DFT results

* ordered TiGa1.5Al0.5 [Cmmm]: DFT-r2SCAN V/N 15.4 Å^3/atom
* GeHf2 [I4/mcm], (111) face: DFT-r2SCAN surface energy γ 2.17 J/m^2
* Sc3Ir5Si2 [P4/mbm]: DFT-r2SCAN V/N 15.7 Å^3/atom
* La4ThBi5 [I4/m]: r²SCAN+rVV10 elongation ratio of the Wulff shape 1, particle flatness (Wulff model) 1.01, weighted surface energy γ̄ (Wulff shape) 0.68 J/m^2, nanoparticle formation energy (size 5 nm) -0.990 eV per atom, Wulff crystal sphericity 0.81
* In4O9Sc2 [P-3c1]: r²SCAN+U shear modulus 73 GPa, Young modulus 192 GPa
* HAs3O6 [P21/c], (10-1) surface: DFT-r2SCAN CBM depth below vacuum (semi-local functional) 2.58 eV, ionisation potential from a semi-local functional 7.15 eV
* Hf4N4Sc [I4/m]: DFT-PBEsol formation energy -1.75 eV per atom
* N4YZr4 [I4/m], (310) face: DFT-r2SCAN (remark: on (310), with the saddle 0.51 eV below the gas) kinetic barrier to dissociative adsorption of H2O gas with the r2SCAN meta-GGA 0.00 eV
* O15PoZn16 [Cm]: B3LYP theoretical bandgap 1.56 eV
* GaTi6Zn [P-6m2]: DFT-r2SCAN V/N 16.2 Å^3/atom
* Mg2NiZn3 [R-3m]: r²SCAN+rVV10 (remark: 69% if the elements aren't told apart) area fraction of the dominant facet family in the Wulff shape 33 %
* CsGd2CuS4 [Cmcm]: DFT-r2SCAN net magnetization 0.00 Bohr magnetons per atom
* Ca35N12Te18W [P1], (2-10) face: r²SCAN+rVV10 surface energy γ 0.72 J/m^2
* C2NZr6 [P42/mnm]: DFT-r2SCAN V/N 16.8 Å^3/atom
* As3SbSe6 [P-1]: r²SCAN+rVV10 shear modulus 13 GPa, Young modulus 33 GPa
* Ni3Pt [Pmmm], (031) face: DFT-r2SCAN surface energy γ 2.07 J/m^2
* CrLi2NaO4 [I-42m]: r²SCAN+U shear modulus 26 GPa, Young modulus 67 GPa
* Cu2MgO4 [I41/amd]: DFT-HSE06 theoretical bandgap 2.47 eV
* C14 Mg2Y, (10-12) face: DFT-r2SCAN surface energy γ 1.04 J/m^2
* AlFe4Si3 [R3]: DFT-r2SCAN formation energy -0.26 eV per atom
* FeGeTa [Pnma]: DFT-PBEsol formation energy -0.39 eV per atom
* B2BaRh2 [I4/mmm]: DFT-r2SCAN mass density 6.92 g/cc, energy above the lowest-energy combination of other phases -44 meV per atom, cohesive energy Ec 5.62 eV per atom, electronic DOS g(EF) 0.22 per eV per atom
* GePd6Sr2 [C2/m]: DFT-r2SCAN mass density 8.57 g/cc, energy above the lowest-energy combination of other phases 24 meV per atom, cohesive energy Ec 4.17 eV per atom, electronic DOS g(EF) 0.25 per eV per atom
* O4SnZr [P2/c]: DD-RSH-CAM with spin-orbit coupling theoretical energy by which the lowest direct gap exceeds the band gap with the DD-RSH-CAM functional 0.07 eV